tetragonal ordered Hf₀.₇₅Ti₀.₂₅O₂ in I-42m / GW (G0W0 from r²SCAN) / theoretical least direct gap: 5.80 eV / quasiparticle weight at valence top: 0.77 / quasiparticle weight at conduction bottom: 0.75 / theoretical band gap with spin-orbit coupling: 5.64 eV / theoretical least direct gap with spin-orbit coupling: 5.79 eV
Zr2Ni2Ge in P4/mbm / r²SCAN / colour CIELAB (L*): 79 / colour CIELAB (a*): -1 / colour CIELAB (b*): 0.00 / colour CIELAB (C*): 1
orthorhombic La₃Cu₄Si₄ in Immm / r²SCAN / electrons per atom (filled shells, Si 3p): 3.2 / band centre from the Fermi level (filled shells, Si 3p): -2.63 eV
orthorhombic Nb₃Co₄B₇ in Cmcm / r²SCAN / elastic constant (C11): 468 GPa / elastic constant (C12): 201 GPa / elastic constant (C13): 213 GPa / elastic constant (C22): 576 GPa / elastic constant (C23): 124 GPa / elastic constant (C33): 551 GPa
SrTcO3 in Pm-3m / r²SCAN / energy above hull: 10 meV/atom / cohesive energy: 5.73 eV/atom / density: 6.24 g/cm³
tetragonal Ho₂Au₂Sn in P4₂/mnm / r²SCAN / mean interband ε2 from 800 to 2500 nm: 42
monoclinic SrPb₂O₂Se in P2₁/m / r²SCAN / distance to the next valence band: 0.00 eV
monoclinic La₃Au₇Si₄ in C2/m / r²SCAN / electrons per atom (filled shells, La 5d): 2.3 / band centre from the Fermi level (filled shells, La 5d): -3.03 eV / electrons per atom (filled shells, La 4f): 0.2 / band centre from the Fermi level (filled shells, La 4f): -2.36 eV / electrons per atom (filled shells, Au 5d): 9.6 / band centre from the Fermi level (filled shells, Au 5d): -5.05 eV
tetragonal ordered RuGe₀.₅Si₀.₅ in P4/mmm / r²SCAN / unscreened plasma energy of free electrons: 6.23 eV / lowest plasmon: 23.34 eV / sunlight absorbed by an opaque piece: 45 % / daylight through a 10 nm film: 31 % / width of hyperbolic range: 0.00 eV / mean interband ε2 from 800 to 2500 nm: 10
Hg2SiF6 in P-1 / HSE06 / theoretical band gap: 4.10 eV
trigonal Sr₆PdPt₂ in P-31m / r²SCAN / formation energy: -0.60 eV per atom
orthorhombic ZrTaMo in Imma / r²SCAN / nearest neighbours (Mo–Mo): 2.66 Å / nearest neighbours (Ta–Mo): 2.73 Å / nearest neighbours (Zr–Ta): 3.15 Å
RbKB2Br8 in R-3 / r²SCAN+rVV10 / formation energy: -1.07 eV per atom
tetragonal BaMg₂Ge₂ in I4/mmm / r²SCAN / interband ε2 (3 eV): 16 / interband ε2 (5 eV): 7.2
La8NiAu2 in C2/m / r²SCAN / states at Fermi level with spin-orbit coupling: 0.88 per eV per atom
cubic UOs₄P₁₂ in Im-3, Os-189 Moessbauer spectrometry / r²SCAN / isomer shift against a source of ¹⁸⁹Ir (Os): -0.04 mm/s
tetragonal BaNbRhAs₂ in I-4m2 / r²SCAN / absorption of a small sphere in water (400 to 700 nm): 13 μm²/μm³ / absorption of a small sphere in water (700 to 1350 nm): 5.6 μm²/μm³
monoclinic Rb₃AgF₆ in P2₁/c / r²SCAN / formation energy: -2.32 eV per atom
KYGeS4 in P21 / r²SCAN+rVV10 / elastic constant (C46): 0.4 GPa
orthorhombic Sr₂PdGe in Amm2 / r²SCAN / permittivity at 633 nm (ε1): 0.45 / permittivity at 633 nm (ε2): 12
tetragonal Ti₃V₂Zn in P4/mmm / r²SCAN / electrons per atom (filled shells, Ti 3d): 3.0 / band centre from the Fermi level (filled shells, Ti 3d): -1.51 eV / electrons per atom (filled shells, V 3d): 3.9 / band centre from the Fermi level (filled shells, V 3d): -1.78 eV / electrons per atom (filled shells, Zn 3d): 9.9 / band centre from the Fermi level (filled shells, Zn 3d): -7.21 eV
triclinic C₅H₁₆CrN₂O₄ in P-1 / r²SCAN+rVV10 shifted to the HSE06 gap / refractive index at 589 nm (at 43° from a): 1.77 / refractive index at 589 nm (at 28° from b): 1.79 / refractive index at 589 nm (at 47° from a): 1.79
Cs3Ag(SeO4)2 in P-3m1 / r²SCAN / hole mass (in the ab plane): 4.7 m_e / hole mass (along c): 11 m_e
Sr2Pt3O9 in I23 / r²SCAN / shear modulus: 43.0 GPa / Young's modulus: 108 GPa / Poisson ratio: 0.25 / density: 7.51 g/cm³ / hydrostatic bulk modulus: 71.5 GPa / universal anisotropy index: 0.76